Calculated properties

Compound & Symmetry & System & Theory & Result \\
\hline
Ca$_{4}$S$_{3}$ & No. 221 & - & vdW-DF3-opt2 & average volume per atom 25.4 Å³ per atom \\
ScCo$_{2}$GeC & No. 63 & (110) surface, without spin polarization & DFT-r2SCAN & work function 3.41 eV \\